First-principles data

At the DFT-PBEsol level, InPS4 [I-4] (+1.5% biaxial strain in the (100) plane, other dimensions held) (remark: without LO-TO splitting) shows an ω$_{max}$(Γ) of 539 cm⁻¹.